{"formula": "clean ruthenium (0001) surface", "case": "reaction Ru(EtCp)2 → C14H17Ru* + H* (by C-H scission; Ru(EtCp)2 = bis(ethylcyclopentadienyl)ruthenium) at a full inhibitor layer of butyl(dimethylamino)dimethylsilane (bound by SiMe2(nBu)(NMe2) → SiC8H20N* + ½ H2; 1.9 per nm²), less one molecule per cell,, lateral cell area 1.57 nm², under 10 Pa of gas", "xc": "transition-state theory on r²SCAN+rVV10", "remark": "not checked against measurements; an unconfirmed saddle; the inhibitors move aside, over an unknown barrier; with estimated vibrations", "log10 of the net rate per site in s⁻¹, ignoring competing reactions (150 °C)": 3.5, "log10 of the net rate per site in s⁻¹, ignoring competing reactions (250 °C)": 2.8, "log10 of the net rate per site in s⁻¹, ignoring competing reactions (350 °C)": 2.1}